First-principles data

1. reaction Ir(CH2CHCHCH2)(Cp)* → Ir(cyclo[CCHCHCHCH])(CH2CHCHCH2)* + H* on Ir(111) precovered with 5.6 NH per nm², slab area 1.61 × 10⁻¹⁴ cm² per cell: harmonic transition-state theory on r2SCAN+rVV10//rev-vdW-DF2 (remark: the same calculation in rev-vdW-DF2 missed its lab check on clean surfaces' barriers; the layer has a lower arrangement that the search missed; counts from the reactant's rearranged layer; the top may be too high, as its layer is in a higher form than the reactant's; the search may have missed a lower arrangement of the layer; any barrier to entering the layer is left out; may be too fast, as any rise to the separated fragments isn't counted) log10 γ (reaction probability per gas-phase collision with the surface, no blocking by the layer, 300 °C) -0.1
2. HCOOH(ads) → HCO(ads) + OH(ads) on Cp-precovered Ru(10-15) (1.8 (Cp) per nm²), slab area 1.69 × 10⁻¹⁴ cm² per cell: harmonic transition-state theory on RPBE//rev-vdW-DF2 (remark: any barrier to entering the layer is left out) log10 γ (reaction probability per gas-phase collision with the surface, no blocking by the layer, 300 °C) -4.8